Calculated properties

vdW-DF-cx gives Bi4RuMn in No. 10 (remark: not the ground state; doubtful: it includes the strain energy of another functional's geometry) a formation energy per atom of 0.18 eV/atom.
SG4 predicts that Li2RbCsTe2 in No. 99 has a frequency of the lowest Γ-point optical mode (negative values denote imaginary frequencies) of 53.37 1/cm, a mean electronic dielectric constant ε_∞ of 4.756, a long-wavelength index of refraction (isotropic average) of 2.181 and a signed birefringence (n_ε − n_ω) of -0.113.
SevenNet-0 (machine-learned potential) predicts that Al2Ga2Sb3P7 in No. 44 has a compression modulus of 60 GPa.
PET-OMAD-S (machine-learned potential) predicts that Cu2TlNaTe2 in No. 164 has a compression modulus of 37 GPa.